Benchmark for Bi2Te3 (R-3m)

Cohesive energy: calculated: PBE 2.7 eV/atom; r2SCAN+rVV10 2.76 eV/atom | expt.: 2.34 eV per atom (heats of formation)